First-principles data

Compound & Space group & System & Method & Remark & Result \\
\hline
TaSe3 & P21/m, no. 11 & r2SCAN-relaxed structure, b < a < c & LAK & without dispersion, so weakly bound layers or chains may lie too far apart; its Fermi surface is small, so slight doping could change this greatly & product ρλ of resistivity and mean free path (constant mean free path, from the conductivity's mean over directions) 253 ×10⁻¹⁶ Ω m² \\
KSn2 & P63/mmc, no. 194 & geometry optimized at the r²SCAN level & HSE & - & product ρλ of resistivity and mean free path (constant mean free path, along a) 16.4 ×10⁻¹⁶ Ω m²; product ρλ of resistivity and mean free path (constant mean free path, along c) 18.4 ×10⁻¹⁶ Ω m²; product ρλ of resistivity and mean free path (constant mean free path, from the conductivity's mean over directions) 17.0 ×10⁻¹⁶ Ω m² \\
HfIrGe & Pnma & r2SCAN structure, axes b < a < c & LAK & - & product ρλ of resistivity and mean free path (constant mean free path, along a) 23.2 ×10⁻¹⁶ Ω m²; product ρλ of resistivity and mean free path (constant mean free path, along b) 20.3 ×10⁻¹⁶ Ω m²; product ρλ of resistivity and mean free path (constant mean free path, along c) 15.5 ×10⁻¹⁶ Ω m²; product ρλ of resistivity and mean free path (constant mean free path, from the conductivity's mean over directions) 19.2 ×10⁻¹⁶ Ω m² \\
B2 PdCu & Pm-3m & - & r²SCAN & not checked against measurements & product ρλ of resistivity and mean free path (constant mean free path) 9.81 ×10⁻¹⁶ Ω m² \\